CuBe3AlO5 [P3m1]; r2SCAN, Reuss's bound at 300 K; Reuss bulk modulus at 300 K by r2SCAN 199.3 GPa
Tb4MgGa6Al6 [Im-3m]; r2SCAN, Reuss's bound at 300 K; Reuss bulk modulus at 300 K by r2SCAN 72.2 GPa
Sc2WO6 [P42/mnm]; r2SCAN, Reuss's bound at 300 K; Reuss bulk modulus at 300 K by r2SCAN 192.9 GPa
CaAl2O4 [P21/c]; r2SCAN, Reuss's bound at 300 K; Reuss bulk modulus at 300 K by r2SCAN 80.6 GPa